{"formula": "near-interface Si vacancy in Si₂N₂O/Si(001)", "case": "in Si, 5.0 Å from interface 2, site coordinated by 4 Si, EF at the Si VBM, chemical potential referenced to Si", "xc": "HISS", "remark": "one site in one model; a nearby site is lower; a lower state of another sort isn't counted; the carrier is trapped on other atoms nearby; not checked against measurements", "E_f (q = -2) [eV]": 6.68}
{"formula": "interstitial H near the HfO₂/In-terminated InAs(001) interface", "case": "0.8 Å into the amorphous HfO2 from interface 1, the upper cation-terminated (001) face of InAs against HfO2, bonded to 1 O at charge +1, bonded to 1 Hf + 1 In at charge -1, Fermi level at the VBM of InAs, against H2 molecules", "xc": "DFT-r2SCAN", "remark": "one site in one model; not checked against measurements", "E_f (q = +1) [eV]": -0.78, "E_f (q = -1) [eV]": 1.29}
{"formula": "La on Si's site near the interface of SiO2 on the polar faces of 4H-SiC", "case": "0.9 Å into the 4H-SiC from interface 2, the C face, (000-1), of 4H-SiC against SiO2, at a site bonded to 4 C, Fermi level at the VBM of 4H-SiC, against double hcp La and Si", "xc": "DFT-r2SCAN", "remark": "one site in one model; includes a wider rearrangement of the stack; not converged with the cell's size; its depth differs with its charge; not checked against measurements", "E_f (q = -3) [eV]": 9.46}
{"formula": "Al(N(CH3)2)(Me-amd) adsorbed on Al/Cu-terminated η2-CuAl(001) (axes b < c < a)", "case": "Me-amd: N,N'-dimethylacetamidinate", "xc": "rev-vdW-DF2", "remark": "this method missed its lab check", "formation energy referenced to solid Al and gas-phase CH₄, NH₃ and H₂ [eV]": 3.00}
{"formula": "SiHCl₂ adsorbed on the silicon-terminated (112) face of tetragonal MoSi₂ already covered with 6.5 bromine atoms per square nanometer", "case": "periodic surface cell of 1.24 square nanometres", "xc": "optB88-vdW//rev-vdW-DF2", "remark": "the same calculation in rev-vdW-DF2 missed its lab check on clean surfaces; the surface itself rearranges; the layer rearranges into a higher form than its reference, and a lower one may exist; the layer has a lower arrangement that the search missed", "ΔEf (vs. HCl(g), SiH₄(g), H₂(g)) [eV]": -1.66}
{"formula": "Al(CH₃)₂(ads) on (Al,Ir)-terminated IrAl(110) with CH₂CHCH₂(ads) already present at 2.9 nm⁻²", "case": "periodic surface cell of 1.02 square nanometres", "xc": "r²SCAN+rVV10//rev-vdW-DF2", "remark": "the same calculation in rev-vdW-DF2 missed its lab check on clean surfaces", "energy of formation from Al(s), CH₄(g) and H₂(g) [eV]": -0.59, "change in adsorption energy relative to the clean surface (positive = weaker binding) [eV]": 0.05}
{"formula": "H interstitial near the SiO₂/GaN(1-100) interface", "case": "1.3 Å into the GaN from interface 2, bonded to 1 N at charge +1, bonded to 3 Ga at charge -1, Fermi level at the VBM of GaN, against H2 molecules", "xc": "DFT-r2SCAN", "remark": "one site in one model; the H stays a proton, with its electrons on the stack's own atoms; not checked against measurements", "E_f (q = 0) [eV]": 1.95}
{"formula": "adsorbed CH₂NN on Pt(111)", "xc": "RPBE//rev-vdW-DF2", "remark": "the same calculation in rev-vdW-DF2 missed its lab check", "ΔEf (vs. CH₄(g), NH₃(g), H₂(g)) [eV]": 3.91}